We ran r²SCAN on the Sb_{Sn}–Nb_{Sn} pair in rutile tin dioxide (P4_2/mnm) and found that its binding energy (energy released on pairing) for (Nb_{Sn}-Sb_{Sn})^•• formed from Nb_{Sn}^• + Sb_{Sn}^• is -0.30 eV.